{"compound": "B2NSb", "space_group": "P3m1", "method": "rev-vdW-DF2", "heat of formation [eV/atom]": 0.75}
{"compound": "ordered Mg0.125Cd0.5Zn0.375S", "space_group": "#156", "system": "-1.6% uniaxial strain along [0001]", "method": "GAM", "hole effective mass (harmonic mean over directions) [m_0]": 0.619}
{"compound": "AlBN2", "space_group": "#156", "system": "+0.75% biaxial strain in the (0001) plane", "method": "DFT (PBEsol)", "low-frequency dielectric constant": 10.7}
{"compound": "ordered Cs2Rb0.5K0.5Bi", "space_group": "#189", "method": "MACE-MPA-0 (machine-learned potential)", "average volume per atom [Å^3/atom]": 56.7}
{"compound": "KBaSb", "space_group": "#216", "method": "hybrid DFT (HSE06)", "bulk modulus K [GPa]": 20}
{"compound": "Y5La3Sb8", "space_group": "#166", "method": "DFT (r2SCAN)", "average volume per atom [Å^3/atom]": 31.9}
{"compound": "C6H6BrN", "space_group": "#11", "system": "at 1.5 GPa", "method": "DFT (LDA)", "remark": "doubtful", "electron band mass [m_0]": 2.85}
{"compound": "TaCoNiAl5", "space_group": "#25", "system": "on the lattice of TaNbNiAl5", "method": "SCAN", "density of states within about 0.2 eV of the Fermi energy [states/eV per atom]": 0.472}
{"compound": "TaFe7", "space_group": "#225", "system": "on the lattice of TaPd7", "method": "DFT (PBEsol)", "magnetic moment [μB per atom]": 2.07}
{"compound": "C6H6In2F2O4", "space_group": "#2", "system": "at 1 GPa", "method": "DFT (LDA)", "electron band mass [m_0]": 0.91}
{"compound": "Co7Ni2", "space_group": "P-31m", "method": "DFT (PBEsol)", "elastic stiffness constant C13 [GPa]": 126.2, "elastic stiffness constant C33 [GPa]": 474.0, "elastic stiffness constant C44 [GPa]": 103.7, "largest on-site spin moment [μ_B]": 1.710, "ν_H": 0.287, "isotropic aggregate V_P [km/s]": 6.525}
{"compound": "Ba2SnBi2", "space_group": "#71", "method": "hybrid DFT (HSE06)", "remark": "doubtful: it includes the strain energy of another functional's geometry", "heat of formation [eV/atom]": -0.81}
{"compound": "C6H5I2N", "space_group": "P212121", "system": "-1% biaxial strain in the (010) plane", "method": "r2SCAN+D3(BJ)-ATM", "remark": "doubtful", "electron band mass [m_0]": 2.07}
{"compound": "K2PbZn2S4", "space_group": "#12", "method": "hybrid DFT (HSE06)", "mean K-site bond distance (CN = 14) [angstrom]": 3.628}
{"compound": "ordered Hg0.5Mg0.5S", "space_group": "#160", "method": "DFT (PBEsol)", "lowest zone-centre optic mode frequency (negative when imaginary) [cm^-1]": 43.16}
{"compound": "In3AsS3", "space_group": "Cm", "system": "-2.25% biaxial strain in the (010) plane", "method": "MACE-MPA-0 (machine-learned potential)", "average volume per atom [Å^3/atom]": 28.0}